Calculations on selenium diffusion along the Σ5 (210)[001] symmetric tilt grain boundary in fcc silver with DFT-PBEsol (remark: the same calculation in r2SCAN missed its lab check; may depend on the cell's width) yield a migration energy of the Se interstitial or interstitialcy along [001] of 0.84 eV.